## CaMg5Bi4 [No. 164]
r²SCAN results
V/N: 29 Å3/atom